crystal  space group  system  method  remark  result
rhombohedral Zn2LaBiO6  R-3, rhombohedral  [11-20]–[1-100] shear strain: +1.8%  DFT (r2SCAN)  doubtful  hole effective mass (harmonic mean over directions) 1.574 m0
tetragonal La2Ni4ZnTl3  P-4m2, tetragonal  -  DFT (r2SCAN)  -  DOS within ~0.2 eV of EF 0.823 states/eV per atom
orthorhombic Pb2ZrSnO6  Pmm2, orthorhombic  (001) plane strained biaxially by +2%  DFT (r2SCAN)  doubtful  hole effective mass (harmonic mean over directions) 1.701 m0
BaSrAgP  F-43m  -  AM05  doubtful: the gap is so narrow that the bands may be crossed or inverted  computed Eg (direct) 0.529 eV
beta-UCdO4  -  uniaxial [001] strain of +1.6%  hybrid DFT (HSE06)  -  computed band gap Eg 3.80 eV
tetragonal triiron boride  I-42m, tetragonal  (100) plane strained biaxially by -2.4%  HISS  -  net spin moment 1.96 μB per atom
tetragonal YTaGe  I4/mmm, tetragonal  fixed YZrGe cell  MS2  -  computed band gap Eg 0.00 eV
monoclinic ordered Cs0.5K0.5IO3  Pm, monoclinic  -  MACE-MPA-0+D3(BJ) (machine-learned potential)  -  atomic volume 19.4 Å^3/atom